Simulation summary

Calculations on Fe$_6$MnCo$_2$ (No. 148) with MS0 (remark: doubtful: it includes the strain energy of another functional's geometry) yield a formation energy of -0.1 eV/atom.

With r²SCAN, we obtain for Zr$_2$TiAl$_3$ (No. 194) a formation energy of -0.5 eV/atom.

With SevenNet-l3i5 (machine-learned potential), we obtain for Cs$_3$F$_2$Cl (No. 164) a formation energy of -2.4 eV/atom.

Calculations on SnSeTe (Pnma) with LDA (remark: doubtful: it includes the strain energy of another functional's geometry) yield a formation energy of -0.2 eV/atom.

Calculations on ZrMoTe4 (Cm) with LDA (remark: doubtful: it includes the strain energy of another functional's geometry) yield a formation energy of -0.5 eV/atom.

With BEEF-vdW, we obtain for PdRh$_4$Pt$_3$Ag$_4$ (No. 8) a formation energy of 0.1 eV/atom.

Calculations on Cu2HgGeS3Se (Cm) with TM (remark: doubtful: it includes the strain energy of another functional's geometry) yield a formation energy of -0.2 eV/atom.

Calculations on ZrSnS$_4$ (No. 26) with PET-OMAD-S+D3(BJ) (machine-learned potential) yield a formation energy of -1.1 eV/atom.

With GGA-PBEsol, we obtain for Nb$_4$Co$_3$Ni$_5$ (No. 38) a formation energy of -0.2 eV/atom.

Calculations on La$_3$Ni$_2$Ge$_2$ (No. 71) with HSE (remark: doubtful: it includes the strain energy of another functional's geometry) yield a formation energy of -0.7 eV/atom.

Calculations on Hf$_2$VPt (No. 123) with optB86b-vdW (remark: doubtful: it includes the strain energy of another functional's geometry) yield a formation energy of -0.5 eV/atom.

Calculations on VFeP (No. 62) with rSCAN (remark: doubtful: it includes the strain energy of another functional's geometry) yield a formation energy of -0.7 eV/atom.

Calculations on Nb$_2$Ir$_2$In (No. 127) with rev-vdW-DF2 (remark: doubtful: it includes the strain energy of another functional's geometry) yield a formation energy of -0.4 eV/atom.

With SevenNet-l3i5 (machine-learned potential), we obtain for Hf6NO (R-3) a formation energy of -1.2 eV/atom.

Calculations on SrNiGe2 (R-3m) with GGA-PBEsol yield a formation energy of -0.6 eV/atom.

With vdW-DF3-opt2, we obtain for IrPdGe$_2$ (No. 31) (remark: doubtful: it includes the strain energy of another functional's geometry) a formation energy of -0.4 eV/atom.

With vdW-DF3-opt2, we obtain for Mg$_7$Pt$_2$Au$_2$ (No. 44) (remark: doubtful: it includes the strain energy of another functional's geometry) a formation energy of -0.6 eV/atom.

Calculations on ordered Hg$_{0.2}$Zn$_{0.8}$S$_{0.2}$Te$_{0.3}$Se$_{0.5}$ (No. 5) with r²SCAN yield a formation energy of -0.6 eV/atom.

Calculations on Ge$_2$Si$_2$C (No. 44) with HSE (remark: doubtful: it includes the strain energy of another functional's geometry) yield a formation energy of 0.4 eV/atom.

Calculations on LaYCd$_6$ (No. 123) with r2SCAN+D3(BJ) yield a formation energy of -0.3 eV/atom.

With optPBE-vdW, we obtain for ScIrO$_4$ (No. 14) (remark: doubtful: it includes the strain energy of another functional's geometry) a formation energy of -2.1 eV/atom.

With r2SCAN+D4, we obtain for In$_2$Te$_2$S$_3$ (No. 12) (remark: doubtful: it includes the strain energy of another functional's geometry) a formation energy of -0.4 eV/atom.

Calculations on Ba$_2$IrCuS$_5$O (No. 8) with N12 (remark: doubtful: it includes the strain energy of another functional's geometry) yield a formation energy of -0.8 eV/atom.

With HSE, we obtain for MgY$_4$Zn$_2$Al (No. 166) (remark: doubtful: it includes the strain energy of another functional's geometry) a formation energy of -0.4 eV/atom.